When MnTe in P63/mmc (+1% isotropic strain within the (11-20) plane) is calculated with GGA-PBEsol, the strain normal to the (11-20) plane is -0.617 %.

When MgCd2S2Se in P3m1 (-2.4% isotropic strain within the (11-20) plane) is calculated with GGA-PBEsol, the strain normal to the (11-20) plane is 2.530 %.

We ran r²SCAN on Cs2SnBr3I3 in R3m (+2% isotropic strain within the (11-20) plane) and found that its strain normal to the (11-20) plane is -1.048 %.

We ran r²SCAN on TiWGe in P-62m (+1% biaxial strain in the (11-20) plane) and found that its strain normal to the (11-20) plane is -1.161 %.

When Al2Cu in P-3m1 (+3% isotropic strain within the (11-20) plane) is calculated with GGA-PBEsol, the strain normal to the (11-20) plane is -2.666 %.

When Hf2VN3 in P-3m1 (-2.4% isotropic strain within the (11-20) plane) is calculated with r²SCAN, the strain normal to the (11-20) plane is 2.399 %.

We ran GGA-PBEsol on TiSiC2 in P3m1 (-1% isotropic strain within the (11-20) plane) and found that its strain normal to the (11-20) plane is 0.749 %.

When alpha-Si3N4 (+0.5% isotropic strain within the (11-20) plane) is calculated with GGA-PBEsol, the strain normal to the (11-20) plane is -0.335 %.